We ran DD-PBE0 on HSE06 geometries on N on the O site complexed with Sc on the Hf site in monoclinic HfO₂ (charge -1, spin 1/2, on the O site with 4 Hf at a mean 2.20 Å, about C1 symmetry, nucleus: Hf with 6 O at 2.03 to 2.29 Å and 1 N at 2.13 Å, 2.13 Å from the atom with the most spin) (remark: this charge is never the stable one; the isotropic part lacks core polarization) and found that its isotropic hyperfine coupling constant of ¹⁷⁷Hf is -15.9 MHz and its dipolar ¹⁷⁷Hf hyperfine coupling constant T (A∥ = a_iso + 2T) is 0.94 MHz.